Computed values

pair of bare Mo(110) and, as its reference, amorphous InGaZnO4 with 6.9 OH/nm², initial uptake of bis(ethylbenzene)molybdenum with no inhibitor, 10 Pa precursor partial pressure; transition-state theory on r²SCAN+rVV10 (no better than guessing on published processes) (remark: this method missed its lab check on sticking probabilities; first steps on ideal surfaces, not a film's selectivity; one patch of a glass that a learned potential made; the slab has a lower form; this approach missed its lab check on selectivity; uptake on InGaZnO4 may be too low; uptake on Mo(110) may be too high); base-10 logarithm of the uptake rate on Mo(110) relative to InGaZnO4 at 250 °C 7.5; base-10 logarithm of the uptake rate on Mo(110) relative to InGaZnO4 at 350 °C 7.0